Calculated properties

[DFT (PBEsol)] lutetium-doped zinc blende Ga0.75Sc0.25N, 2.08 at.% on the cation sublattice, stress-free, one quasi-random Ga35Sc12LuN48 cell (remark: not checked against measurements): energy relative to the wurtzite phase = 51.7 meV per formula unit
[DFT (PBEsol)] AlN with 50% cation-site Ga doping in the layered-hexagonal (h-BN-type) phase, layers held planar, stress-free, one quasi-random Al24Ga24N48 cell (remark: not checked against measurements): energy relative to the wurtzite phase = 364.3 meV per formula unit
[DFT (PBEsol)] Al0.67Sc0.33N with 8.33% cation-site La doping in the layered-hexagonal (h-BN-type) phase, layers held planar, stress-free, one quasi-random Al28Sc16La4N48 cell (remark: not checked against measurements): energy relative to the wurtzite phase = 111.6 meV per formula unit
[r2SCAN+rVV10] zinc blende GaN with Zn on 25% of the cation sites and Zr on 25% of the cation sites, stress-free, one quasi-random Ga24Zn12Zr12N48 cell (remark: not checked against measurements): energy relative to the wurtzite phase = 39.9 meV per formula unit
[DFT (PBEsol)] sphalerite-structure GaN:(Mg,Hf) with 16.7 at.% Mg and 16.7 at.% Hf relative to all cations, stress-free, one quasi-random Ga32Mg8Hf8N48 cell (remark: not checked against measurements): energy relative to the wurtzite phase = 22.5 meV per formula unit
[r2SCAN meta-GGA] layered hexagonal (held flat) GaN with Zn on 12.5% of the cation sites and Ti on 12.5% of the cation sites, stress-free, one quasi-random Ga36Zn6Ti6N48 cell (remark: not checked against measurements): energy relative to the wurtzite phase = 338.7 meV per formula unit
[r2SCAN+rVV10] layered hexagonal (held flat) AlN with B on 16.7% of the cation sites, stress-free, one quasi-random Al40B8N48 cell (remark: not checked against measurements): energy relative to the wurtzite phase = 297.8 meV per formula unit
[r2SCAN meta-GGA] sphalerite-structure GaN:(Mg,Si) with 4.17 at.% Mg and 4.17 at.% Si relative to all cations, stress-free, one quasi-random Ga44Mg2Si2N48 cell (remark: not checked against measurements): energy relative to the wurtzite phase = 21.6 meV per formula unit
[r2SCAN meta-GGA] Ga0.75Sc0.25N with 25% cation-site Al doping in the layered-hexagonal (h-BN-type) phase, layers held planar, stress-free, one quasi-random Ga24Sc12Al12N48 cell (remark: not checked against measurements): energy relative to the wurtzite phase = 234.1 meV per formula unit
[HSE06 on r2SCAN+rVV10 geometries] Al0.75Sc0.25N in the sodium chloride structure with Zn occupying 8.33% of the cation positions and O occupying 8.33% of the anion positions, stress-free, one quasi-random Al32Sc12Zn4N44O4 cell (remark: the same calculation in r2SCAN+rVV10 missed its lab check): energy relative to the wurtzite phase = 191.4 meV per formula unit
[DFT-LDA] Al0.83Sc0.17N with 12.5% cation-site Gd doping in the layered-hexagonal (h-BN-type) phase, layers held planar, stress-free, one quasi-random Al34Sc8Gd6N48 cell (remark: not checked against measurements): energy relative to the wurtzite phase = 118.0 meV per formula unit
[DFT-LDA] layered hexagonal Al0.75Sc0.25N (layers constrained to be planar) co-doped with 4.17% Zn on the cation sublattice and 4.17% O on the anion sublattice, stress-free, one quasi-random Al34Sc12Zn2N46O2 cell (remark: not checked against measurements): energy relative to the wurtzite phase = 85.6 meV per formula unit
[r2SCAN+rVV10] (Mg, Si) co-doped layered hexagonal AlN with 16.7% Mg and 16.7% Si on the cation sites, layers held flat, stress-free, one quasi-random Al32Mg8Si8N48 cell (remark: not checked against measurements): energy relative to the wurtzite phase = 241.9 meV per formula unit
[HSE06 on r2SCAN+rVV10 geometries] rock salt Al0.67Sc0.33N with B on 8.33% of the cation sites, stress-free, one quasi-random Al28Sc16B4N48 cell (remark: the same calculation in r2SCAN+rVV10 missed its lab check): energy relative to the wurtzite phase = 171.3 meV per formula unit
[r2SCAN+rVV10] AlN with 29.2% cation-site Sc doping in the layered-hexagonal (h-BN-type) phase, layers held planar, stress-free, one quasi-random Al34Sc14N48 cell (remark: not checked against measurements): energy relative to the wurtzite phase = 96.8 meV per formula unit
[r2SCAN meta-GGA] scandium-doped zinc blende GaN, 25 at.% on the cation sublattice, stress-free, one quasi-random Ga36Sc12N48 cell (remark: not checked against measurements): energy relative to the wurtzite phase = 51.6 meV per formula unit